Calculated properties

| Crystal | Space group | System | Method | Result |
|---|---|---|---|---|
| C2 Ge3(110) | Imm2 | 11.4 Å film | DFT (LDA) | VBM depth below vacuum 4.78 eV |
| Mo2 Ta5 | R-3m | - | PBEsol+DMFT | maximum PM-phase persistent d-shell moment 0.067 Bohr magnetons; largest instantaneous d-shell magnetic moment 1.720 Bohr magnetons; quasiparticle mass enhancement 1.023 |
| Zn2InAl2 | I4/mmm | (100) surface, 9.9 Å film | r²SCAN+SOC | E_vac − E_F 4.50 eV |
| Hg1 O3 Zn2(010) | Fdd2 | 15.3 Å film | hybrid DFT (HSE06) | VBM depth below vacuum 6.40 eV |